DFT results

Q: What does ωB97M-V//ωB97X-D3(BJ) give for the gas-phase dissociative ionization e⁻ + InMe(OEt) → In(OEt)⁺ + CH3 + 2 e⁻ (remark: not checked against measurements)?
A: The thermochemical threshold at 0 K is 8.84 eV.

Task: estimate the B2GP-PLYP-D3(BJ)//ωB97X-D3(BJ) result for the electron-induced dipolar dissociation of gaseous PO(OH)₂ into PO(OH)⁺ and OH⁻ (remark: not checked against measurements).
Answer: thermochemical threshold at 0 K 11.54 eV